Simulation summary

crystal, system, method, remark, shortest pseudocubic lattice parameter [Å], second-longest pseudocubic lattice parameter [Å], long-axis lattice parameter of the pseudocubic cell [Å]
tetragonal (P42/nmc) HfO₂ co-doped with 6.25 at.% Si and 6.25 at.% Ti (cation basis), "cell and ions relaxed to zero stress, single Hf₂₈Si₂Ti₂O₆₄ SQS cell", r²SCAN, "not checked against measurements; the tetragonal cell is distorted, and is tetragonal only on average", 5.013, 5.025, 5.261
tetragonal P42/nmc ZrO₂ with Ho substituting 6.25% of the cation sites and charge-compensating vacancies on 1.56% of the O sites, "cell and ions relaxed to zero stress, single Zr₃₀Ho₂O₆₃ SQS cell", HSE, not checked against measurements, 5.092, 5.098, 5.182
"antipolar orthorhombic (Pbca) Hf0.5Zr0.5O2 with Al on 6.25% of the cation sites, Ti on 3.12% of the cation sites and compensating vacancies on 1.56% of the O sites", "stress-free, one quasi-random Zr15Hf14Al2TiO63 cell", LDA, not checked against measurements, 4.947, 4.983, 5.161
polar orthorhombic Hf₀.₅Zr₀.₅O₂ (space group Pca2₁), "lattice-matched to the polar phase's (011) plane under +1% biaxial strain, own minimum-energy orientation, cation disorder from a single Hf₁₆Zr₁₆O₆₄ SQS", LDA, not checked against measurements, 4.997, 5.021, 5.250
polar orthorhombic (Pca21) HfO₂ with Y on 6.25% of the cation sites and compensating vacancies on 1.56% of the O sites, "lattice-matched to the polar phase's (111) plane under -1% biaxial strain, own minimum-energy orientation, cation disorder from a single Hf₃₀Y₂O₆₃ SQS", LDA, not checked against measurements, 4.985, 5.010, 5.168
tetragonal (P42/nmc) Hf0.5Zr0.5O2 with Sc on 3.12% of the cation sites and H on 1.56% of the anion sites, "stress-free, one quasi-random Zr16Hf15ScO63H cell", HSE, not checked against measurements, 5.064, 5.064, 5.188
antipolar orthorhombic (Pbca) HfO2 with Sr on 6.25% of the cation sites and compensating vacancies on 3.12% of the O sites, "clamped to the polar phase's (111) plane at +2% biaxial strain, in its own lowest orientation, one quasi-random Hf30Sr2O62 cell", GGA-PBEsol, not checked against measurements, 5.060, 5.139, 5.283
antipolar orthorhombic Pbca HfO₂ with an aluminum cation fraction of 12.5% and a compensating oxygen-vacancy concentration of 3.12% of O sites, "lattice-matched to the polar phase's (111) plane under -2% biaxial strain, own minimum-energy orientation, cation disorder from a single Hf₂₈Al₄O₆₂ SQS", r2SCAN+rVV10, not checked against measurements, 4.937, 4.984, 5.167
monoclinic (P21/c) ZrO2 with Sr on 6.25% of the cation sites and Nb on 12.5% of the cation sites, "stress-free, one quasi-random Zr26Nb4Sr2O64 cell", HSE, not checked against measurements, 5.167, 5.212, 5.327
antipolar orthorhombic (Pbca) HfO2 with Sn on 6.25% of the cation sites, "clamped to the polar phase's (111) plane at -2% biaxial strain, in its own lowest orientation, one quasi-random Hf30Sn2O64 cell", LDA, not checked against measurements, 4.920, 4.969, 5.140
antipolar orthorhombic (Pbca) ZrO2 with Ba on 6.25% of the cation sites and compensating vacancies on 3.12% of the O sites, "clamped to the polar phase's (001) plane at +2% biaxial strain, in its own lowest orientation, one quasi-random Zr30Ba2O62 cell", r²SCAN, not checked against measurements, 4.998, 5.173, 5.438
"HfO₂ (Pbcn, SG 60) with titanium at 12.5% of cation sites", "lattice-matched to the polar phase's (111) plane under +2% biaxial strain, own minimum-energy orientation, cation disorder from a single Hf₂₈Ti₄O₆₄ SQS", GGA-PBEsol, not checked against measurements, 4.952, 5.133, 5.509
polar orthorhombic (Pca21) HfO₂ with La on 6.25% of the cation sites and compensating vacancies on 1.56% of the O sites, "lattice-matched to the polar phase's (001) plane under -3% biaxial strain, own minimum-energy orientation, cation disorder from a single Hf₃₀La₂O₆₃ SQS", r²SCAN, not checked against measurements, 4.905, 5.123, 5.338
antipolar Pbca ZrO₂ co-doped with 6.25% La and 6.25% Sc on the cation sublattice and charge-compensated by 3.12% vacancies on the O sublattice, "cell and ions relaxed to zero stress, single Zr₂₈La₂Sc₂O₆₂ SQS cell", LDA, not checked against measurements, 5.004, 5.079, 5.222
antipolar orthorhombic Pbca Hf₀.₅Zr₀.₅O₂ with a praseodymium cation fraction of 6.25% and a compensating oxygen-vacancy concentration of 1.56% of O sites, "cell and ions relaxed to zero stress, single Hf₁₅Zr₁₅Pr₂O₆₃ SQS cell", r²SCAN, not checked against measurements, 5.053, 5.121, 5.276
polar orthorhombic (Pca21) ZrO2 with La on 6.25% of the cation sites and compensating vacancies on 1.56% of the O sites, "clamped to the polar phase's (111) plane at +1% biaxial strain, in its own lowest orientation, one quasi-random Zr30La2O63 cell", r²SCAN, not checked against measurements, 5.120, 5.161, 5.337
antipolar orthorhombic (Pbca) ZrO2 with Mg on 6.25% of the cation sites and compensating vacancies on 3.12% of the O sites, "clamped to the polar phase's (001) plane at 0% biaxial strain, in its own lowest orientation, one quasi-random Zr30Mg2O62 cell", GGA-PBEsol, not checked against measurements, 5.056, 5.079, 5.228
tetragonal P42/nmc ZrO₂ with Nd substituting 6.25% of the cation sites and charge-compensating vacancies on 1.56% of the O sites, "lattice-matched to the polar phase's (001) plane under -2% biaxial strain, own minimum-energy orientation, cation disorder from a single Zr₃₀Nd₂O₆₃ SQS", r2SCAN+rVV10, not checked against measurements, 4.982, 5.189, 5.216
P21/c Hf₀.₅Zr₀.₅O₂ co-doped with 12.5% Gd on the cation sublattice and 6.25% F on the anion sublattice, "cell and ions relaxed to zero stress, single Hf₁₄Zr₁₄Gd₄O₆₀F₄ SQS cell", LDA, not checked against measurements, 5.137, 5.188, 5.280
"monoclinic P21/c phase of Hf₀.₅Zr₀.₅O₂ with 3.12 cat.% Sr, a compensating O-vacancy site fraction of 1.56% and an uncompensated one of 1.56%", "cell and ions relaxed to zero stress, single Zr₁₆Hf₁₅SrO₆₂ SQS cell", HSE, not checked against measurements, 5.144, 5.199, 5.313
antipolar orthorhombic Pbca HfO₂ with a terbium cation fraction of 18.8% and a compensating oxygen-vacancy concentration of 4.69% of O sites, "cell and ions relaxed to zero stress, single Hf₂₆Tb₆O₆₁ SQS cell", r²SCAN, not checked against measurements; a more distorted form of the stress-free antipolar phase is lower, 5.096, 5.143, 5.264
polar orthorhombic (Pca21) ZrO₂ with Zn on 3.12% of the cation sites and compensating vacancies on 1.56% of the O sites, "lattice-matched to the polar phase's (001) plane under +2% biaxial strain, own minimum-energy orientation, cation disorder from a single Zr₃₁ZnO₆₃ SQS", r2SCAN+rVV10, not checked against measurements, 5.003, 5.160, 5.369
baddeleyite-type (P21/c) Hf₀.₅Zr₀.₅O₂ with 3.12% of O sites left empty and no charge compensation of the vacancies, "lattice-matched to the polar phase's (001) plane under -2% biaxial strain, own minimum-energy orientation, cation disorder from a single Hf₁₆Zr₁₆O₆₂ SQS", GGA-PBEsol, not checked against measurements, 4.935, 5.134, 5.335